Q: What does HSE give for ordered K<sub>1.25</sub>Na<sub>0.75</sub>O (space group I-42m, No. 121)?
A: The volume is 18.8 Å³/atom.

Task: estimate the DD-RSH-CAM with spin-orbit coupling result for ordered GeSe<sub>0.5</sub>S<sub>0.5</sub> (space group R3m, No. 160).
Answer: calculated DD-RSH-CAM minimum direct gap minus fundamental gap 0.49 eV

Task: estimate the GGA-PBE result for Na5LiO3 (space group P-1).
Answer: E<sub>f</sub> -1.27 eV atom⁻¹

Q: What does r2SCAN+rVV10 give for Rb<sub>2</sub>TlSb (space group Fm-3m, No. 225)?
A: The bulk modulus B<sub>0</sub> is 18 GPa.